Calculated properties

| formula | space group | system | theory | crystallographic density D_x [g/cm3] | average nearest-neighbor distance ⟨d_NN⟩ [Å] |
|---|---|---|---|---|---|
| MgO4Zn3 | P1 | Cm chemical order, 42% hetero-pairs | PBE | 4.784 | 1.994 |